DFT results

| crystal | system | method | remark | result |
|---|---|---|---|---|
| Zr–Re pair (neutral atoms, isolated) | energies in the center-of-mass system, classical scattering by the repulsive branch of the lowest state identified | scalar-relativistic r2SCAN | not checked against measurements | MTCS at 100 eV 4.70 Å²; MTCS at 300 eV 3.21 Å²; MTCS at 1000 eV 1.90 Å²; MTCS at 3000 eV 1.06 Å² |
| reaction in water from reactants H3PO4 and SiF3(OH) to products H2O and SiF3(OP(O)(OH)2) | in pure water, 1 M undissociated molecules, continuum solvation only | ωB97M-V/C-PCM//B3LYP-D4 | checked against only a few measurements | change in Gibbs energy on reaction at 25 °C 25.2 kJ mol⁻¹ |
| amorphous Si3N4 with 4.3 NH2 and 4.3 NH per nm² | reaction [C6H5S]* + Mo(CO)6 → [C6H5S]Mo(CO)5* + CO at a full inhibitor layer of benzenethiol (bound by PhSH + NH2* → C6H5S* + NH3; 3.4 per nm²), 1.16 nm² cell | rev-vdW-DF2//r2SCAN+rVV10 | not checked against measurements; an unconfirmed saddle; its edge-sharing tetrahedra may be unusually reactive; one patch of a glass that a learned potential made; the slab has a lower form | transition-state level, with the zero of energy at the separated reactants 2.43 eV; activation barrier from the adsorbed state 2.80 eV |
| gas-phase reaction GaCl2(acac) → GaCl2 + acac | acac: acetylacetonato | r2SCAN-D4//PBE0-D3(BJ) | not checked against measurements | enthalpy of bond dissociation at 298 K 424.1 kJ mol⁻¹ |